Computed values

Formula & Symmetry & Functional & Spectral width of the hyperbolic regime [eV] & Interband ε$_{2}$ averaged over 800–2500 nm \\
\hline
CaCu3Ga4 & P4/mmm & DFT-r2SCAN & 0.00 & 41 \\
Sn4Bi2P & R-3m & r²SCAN+rVV10 & 0.00 & 102 \\